cubic ZnCu4Hf in F-43m was studied in HISS+SOC, where its Poisson's ratio (Hill average) equals 0.276, its longitudinal speed of sound in a polycrystal equals 4.812 km/s, its transverse speed of sound in a polycrystal equals 2.678 km/s and its elastic Debye temperature equals 371.4 K.

cubic SnInTi6 in Pm-3 was studied in PBEsol, where its Poisson's ratio (Hill average) equals 0.327, its longitudinal speed of sound in a polycrystal equals 5.438 km/s, its transverse speed of sound in a polycrystal equals 2.760 km/s and its elastic Debye temperature equals 355.7 K.

Within PBEsol, Mg2GaSi in Amm2 is found to have a Poisson's ratio (Hill average) of 0.292, a longitudinal speed of sound in a polycrystal of 5.559 km/s, a transverse speed of sound in a polycrystal of 3.013 km/s and an elastic Debye temperature of 374.7 K.

Cs2AuCl in Fm-3m was studied in HSEsol, where its Poisson's ratio (Hill average) equals 0.252, its longitudinal speed of sound in a polycrystal equals 2.177 km/s, its transverse speed of sound in a polycrystal equals 1.254 km/s and its elastic Debye temperature equals 125.4 K.

Within PBEsol, Hf4O in Pm-3m is found to have a Poisson's ratio (Hill average) of 0.257, a longitudinal speed of sound in a polycrystal of 4.391 km/s, a transverse speed of sound in a polycrystal of 2.510 km/s and an elastic Debye temperature of 318.9 K.

Within LDA, cubic SnRhTiLi in F-43m is found to have a Poisson's ratio (Hill average) of 0.300, a longitudinal speed of sound in a polycrystal of 5.603 km/s, a transverse speed of sound in a polycrystal of 2.994 km/s and an elastic Debye temperature of 407.1 K.

Within PBEsol, cubic Ca6Ge2O in Fm-3m is found to have a Poisson's ratio (Hill average) of 0.160, a longitudinal speed of sound in a polycrystal of 5.623 km/s, a transverse speed of sound in a polycrystal of 3.579 km/s and an elastic Debye temperature of 407.0 K.

Within PBEsol, cubic AgZnZr6 in Pm-3 is found to have a Poisson's ratio (Hill average) of 0.301, a longitudinal speed of sound in a polycrystal of 4.844 km/s, a transverse speed of sound in a polycrystal of 2.587 km/s and an elastic Debye temperature of 315.8 K.

Within PBEsol, perovskite KMgF3 in Pm-3m is found to have a Poisson's ratio (Hill average) of 0.234, a longitudinal speed of sound in a polycrystal of 6.554 km/s, a transverse speed of sound in a polycrystal of 3.861 km/s and an elastic Debye temperature of 546.2 K. As measured, it has a Poisson's ratio of 0.233 (perovskite, single crystal, 293 K, Hill average of single-crystal constants, ultrasonic pulse), a longitudinal speed of sound of 6.669 km/s (perovskite, single crystal, 293 K, Hill average of single-crystal constants, ultrasonic pulse), a transverse speed of sound of 3.934 km/s (perovskite, single crystal, 293 K, Hill average of single-crystal constants, ultrasonic pulse) and a Debye temperature of 557 K (cubic perovskite, 298 K, from elastic constants, from room-temperature elastic constants, Hill average, ultrasonic pulse).

Within GAM, cubic TlPN2 in Fd-3m is found to have a Poisson's ratio (Hill average) of 0.241, a longitudinal speed of sound in a polycrystal of 6.326 km/s, a transverse speed of sound in a polycrystal of 3.696 km/s and an elastic Debye temperature of 514.2 K.

Ba4ZnCdAs4 in Cm was studied in PET-OMat-S (machine-learned potential), where its Poisson's ratio (Hill average) equals 0.266, its longitudinal speed of sound in a polycrystal equals 3.174 km/s, its transverse speed of sound in a polycrystal equals 1.793 km/s and its elastic Debye temperature equals 184.7 K.

cubic TlLa3C in Pm-3m was studied in PBEsol, where its Poisson's ratio (Hill average) equals 0.246, its longitudinal speed of sound in a polycrystal equals 3.797 km/s, its transverse speed of sound in a polycrystal equals 2.204 km/s and its elastic Debye temperature equals 241.3 K.

Within PBEsol, cubic ZnCdRb2F6 in Fm-3m is found to have a Poisson's ratio (Hill average) of 0.315, a longitudinal speed of sound in a polycrystal of 4.727 km/s, a transverse speed of sound in a polycrystal of 2.454 km/s and an elastic Debye temperature of 328.4 K.

Within PBEsol, orthorhombic Zn3Pt in Pmm2 is found to have a Poisson's ratio (Hill average) of 0.344, a longitudinal speed of sound in a polycrystal of 4.317 km/s, a transverse speed of sound in a polycrystal of 2.108 km/s and an elastic Debye temperature of 293.2 K.

cubic Na3SbS4 in P-43m was studied in PBEsol, where its Poisson's ratio (Hill average) equals 0.380, its longitudinal speed of sound in a polycrystal equals 3.717 km/s, its transverse speed of sound in a polycrystal equals 1.635 km/s and its elastic Debye temperature equals 179.9 K.

cubic SnTiBa2S6 in Fm-3m was studied in PBEsol, where its Poisson's ratio (Hill average) equals 0.289, its longitudinal speed of sound in a polycrystal equals 5.098 km/s, its transverse speed of sound in a polycrystal equals 2.776 km/s and its elastic Debye temperature equals 323.2 K.

cubic TiSiO4 in F-43m was studied in PBEsol, where its Poisson's ratio (Hill average) equals 0.397, its longitudinal speed of sound in a polycrystal equals 8.938 km/s, its transverse speed of sound in a polycrystal equals 3.695 km/s and its elastic Debye temperature equals 454.0 K.

ZrAuCu2 in Pmm2 was studied in PBEsol, where its Poisson's ratio (Hill average) equals 0.376, its longitudinal speed of sound in a polycrystal equals 4.241 km/s, its transverse speed of sound in a polycrystal equals 1.889 km/s and its elastic Debye temperature equals 255.6 K.

Within PBEsol, orthorhombic AuTa in Pmma is found to have a Poisson's ratio (Hill average) of 0.352, a longitudinal speed of sound in a polycrystal of 4.096 km/s, a transverse speed of sound in a polycrystal of 1.956 km/s and an elastic Debye temperature of 255.1 K.

Within PBEsol, W2RuPt in Pmmm is found to have a Poisson's ratio (Hill average) of 0.283, a longitudinal speed of sound in a polycrystal of 5.396 km/s, a transverse speed of sound in a polycrystal of 2.969 km/s and an elastic Debye temperature of 401.3 K.

Within PBEsol, cubic RhZrLiGe in F-43m is found to have a Poisson's ratio (Hill average) of 0.293, a longitudinal speed of sound in a polycrystal of 5.623 km/s, a transverse speed of sound in a polycrystal of 3.041 km/s and an elastic Debye temperature of 411.9 K.

Within PBEsol, orthorhombic W3MnB8 in Fmmm (remark: not the ground state) is found to have a Poisson's ratio (Hill average) of 0.285, a longitudinal speed of sound in a polycrystal of 6.671 km/s, a transverse speed of sound in a polycrystal of 3.656 km/s and an elastic Debye temperature of 594.9 K.

Within PBEsol, L12 Pt3Zr is found to have a Poisson's ratio (Hill average) of 0.297, a longitudinal speed of sound in a polycrystal of 4.822 km/s, a transverse speed of sound in a polycrystal of 2.592 km/s and an elastic Debye temperature of 342.2 K.

Within PBEsol, NaCaCdSb in F-43m is found to have a Poisson's ratio (Hill average) of 0.233, a longitudinal speed of sound in a polycrystal of 3.673 km/s, a transverse speed of sound in a polycrystal of 2.168 km/s and an elastic Debye temperature of 240.4 K.

monoclinic TlRb2Gd3S6 in C2/m was studied in PBEsol, where its Poisson's ratio (Hill average) equals 0.251, its longitudinal speed of sound in a polycrystal equals 3.906 km/s, its transverse speed of sound in a polycrystal equals 2.251 km/s and its elastic Debye temperature equals 249.6 K.

Within HSE06, cubic InIrFeTi in F-43m is found to have a Poisson's ratio (Hill average) of 0.261, a longitudinal speed of sound in a polycrystal of 5.627 km/s, a transverse speed of sound in a polycrystal of 3.198 km/s and an elastic Debye temperature of 432.1 K.

cubic MoHf3C4 in Pm-3m was studied in r2SCAN, where its Poisson's ratio (Hill average) equals 0.209, its longitudinal speed of sound in a polycrystal equals 6.716 km/s, its transverse speed of sound in a polycrystal equals 4.073 km/s and its elastic Debye temperature equals 587.9 K.

orthorhombic AuPtIrMn in Pmmm was studied in PBEsol (remark: not the ground state), where its Poisson's ratio (Hill average) equals 0.326, its longitudinal speed of sound in a polycrystal equals 4.494 km/s, its transverse speed of sound in a polycrystal equals 2.284 km/s and its elastic Debye temperature equals 311.0 K.

Within PBEsol, cubic TiCu3 in Fm-3m is found to have a Poisson's ratio (Hill average) of 0.372.

Within PBEsol, cubic TiSr2GeO6 in Fm-3m is found to have a Poisson's ratio (Hill average) of 0.234, a longitudinal speed of sound in a polycrystal of 7.790 km/s, a transverse speed of sound in a polycrystal of 4.587 km/s and an elastic Debye temperature of 673.3 K.

Within PBEsol, cubic TlMg3N in Pm-3m is found to have a Poisson's ratio (Hill average) of 0.246, a longitudinal speed of sound in a polycrystal of 4.798 km/s, a transverse speed of sound in a polycrystal of 2.784 km/s and an elastic Debye temperature of 360.9 K.

inverse perovskite InSc3C was studied in PET-OMAD-S (machine-learned potential), where its Poisson's ratio (Hill average) equals 0.182, its longitudinal speed of sound in a polycrystal equals 6.586 km/s, its transverse speed of sound in a polycrystal equals 4.108 km/s and its elastic Debye temperature equals 511.8 K.